DFT results

With DFT (PBE), we obtain for a 2D sheet of 3R-MoS2 [R3m] (2-layer-thick film) (remark: doubtful) an electron affinity (EA) of 4.17 eV. Experimentally, MoS2 (P63/mmc) has an electron affinity of 4 eV.
With DFT (PBEsol), we obtain for a 2D sheet of WSeTe (remark: doubtful) an electron affinity (EA) of 3.86 eV.
Calculations on 2H-GaSb(10-10) (11.4 Å thick layer) with DFT (PBEsol) yield an electron affinity (EA) of 4.10 eV. When GaSb (F-43m) is measured, the electron affinity is 4.06 eV (approximate value).
Calculations on a 2D sheet of Bi2Te2Se [R-3m] (2-layer-thick film) with DFT-LDA yield an electron affinity (EA) of 4.92 eV.
Calculations on a 2D sheet of SnGeSe2 [Pmc21] (3-layer-thick film) with rVV10 (remark: doubtful) yield an electron affinity (EA) of 4.47 eV.
With DFT-LDA, we obtain for KRbCl2(110) [P4/mmm] (12.5 Å thick layer) an electron affinity (EA) of 1.44 eV.
Calculations on SnO2(0001) [P3221] (14.6 Å thick layer) with DFT (PBE) yield an electron affinity (EA) of 5.47 eV. Measurements on SnO2 (rutile, P42/mnm) find an electron affinity of 4.5 eV (approximate, from conduction band minimum versus vacuum).
Calculations on Sn2ZnNa6(010) [C2/m] (5.5 Å thick layer) with r2SCAN meta-GGA yield an electron affinity (EA) of 2.22 eV.
With r2SCAN meta-GGA, we obtain for the (110) surface of 3C-SiC [F-43m] (10.8 Å film, hydrogen-capped) an electron affinity (EA) of 3.07 eV.
Calculations on SnPbSTe(11-20) [R3m] (4.4 Å thick layer) with DFT (PBE) yield an electron affinity (EA) of 3.44 eV.
Calculations on GaInNAs(11-20) [P3m1] (7.2 Å thick layer) with RPBE yield an electron affinity (EA) of 4.22 eV.
Calculations on the (11-20) surface of InGaS3 [R3c] (9.5 Å film) with optB88-vdW yield an electron affinity (EA) of 5.67 eV.
Calculations on a 2D sheet of GeS with HSE03 yield an electron affinity (EA) of 3.18 eV.
Calculations on a 2D sheet of HfSSe [P21/m] (2-layer-thick film) with r2SCAN+D3(BJ) yield an electron affinity (EA) of 5.02 eV.
Calculations on Li5NaP2(11-20) [P3m1] (4.3 Å thick layer) with HSE06 hybrid DFT yield an electron affinity (EA) of 1.99 eV.
With optB86b-vdW, we obtain for HgP4(010) [P21/c] (15.6 Å thick layer) an electron affinity (EA) of 4.59 eV.
Calculations on a sheet of GeBiSbTe4 [C2/m] (2 layers) with HSE06 hybrid DFT yield an electron affinity (EA) of 4.06 eV.
With rev-vdW-DF2, we obtain for a 2D sheet of GeSb2Se2Te2 [R3m] (number of layers: 1) (remark: doubtful) an electron affinity (EA) of 4.69 eV.
With optB88-vdW, we obtain for niobium on the tantalum site in a sheet of IrTaTe4 (doped with 25% niobium) an electron affinity (EA) of 4.54 eV.
With r2SCAN meta-GGA, we obtain for B-phase VO2(100) (5.7 Å thick layer) an electron affinity (EA) of 5.19 eV.
With PBE+U, we obtain for the (110) surface of Cs2NiO2 [I4/mmm] (9.2 Å film) an electron affinity (EA) of 1.18 eV.
Calculations on a 2D sheet of BiOBr with r2SCAN meta-GGA yield an electron affinity (EA) of 4.75 eV.
With HSEsol, we obtain for a 2D sheet of MoSeTe [Pmn21] (4-layer-thick film) (remark: doubtful: the step to a band edge, which was taken from another method's bands, may not hold here) an electron affinity (EA) of 4.95 eV.
With r2SCAN meta-GGA, we obtain for the (010) surface of NaAgCo2O4 [C2/m] (5.7 Å film) an electron affinity (EA) of 3.24 eV.
With r2SCAN+rVV10, we obtain for a sheet of TiSSe [P63mc] (2 layers) (remark: doubtful) an electron affinity (EA) of 5.79 eV.
With PBE+D3(BJ), we obtain for Zn3MgO4(11-20) [R3m] (6.4 Å thick layer) an electron affinity (EA) of 4.07 eV.
Calculations on GaAl2As3(010) [Imm2] (18.3 Å thick layer) with r2SCAN meta-GGA yield an electron affinity (EA) of 4.12 eV.
With rSCAN, we obtain for a sheet of BN [P-6m2] (1 layer) an electron affinity (EA) of 0.89 eV. Measurements on BN (cubic, F-43m) find an electron affinity of -0.3 eV.
Calculations on ZnGeN2(010) [P21/c] (9.6 Å thick layer) with DFT-LDA yield an electron affinity (EA) of 4.55 eV.
With DFT-LDA, we obtain for ZnBe3O4(010) [Amm2] (6.8 Å thick layer) an electron affinity (EA) of 4.33 eV.
Calculations on ferroelectric TaLiO3(11-20) (7.8 Å thick layer) with revPBE yield an electron affinity (EA) of 3.63 eV.
Calculations on BiAgAsI(11-20) [P3m1] (8.5 Å thick layer) with WC yield an electron affinity (EA) of 4.62 eV.